DFT results

transition-state theory on rev-vdW-DF2//r2SCAN+rVV10 predicts that the reaction MoH2(C5H5)* + H2 → MoH3(C5H5)* + H* (with that H on an atom that held the fragment) on amorphous Si3N4 with 4.3 NH2 and 4.3 NH per nm², carrying the product of N-H* + MoCp2H2 → N-MoH2(C5H5)* + CpH (1.16 nm² cell, gas at 10 Pa) (remark: not checked against measurements; includes a rearrangement of the surface; its edge-sharing tetrahedra may be unusually reactive; one patch of a glass that a learned potential made; the product can fall back, so it assumes a further step that takes 1 s; the slab has a lower form) has a log₁₀ of the net reaction rate per surface site (s⁻¹) at 150 °C, side reactions ignored of -12.2, a log₁₀ of the net reaction rate per surface site (s⁻¹) at 250 °C, side reactions ignored of -11.9, a log₁₀ of the net reaction rate per surface site (s⁻¹) at 350 °C, side reactions ignored of -11.7 and a log₁₀ of the net reaction rate per surface site (s⁻¹) at 450 °C, side reactions ignored of -11.6.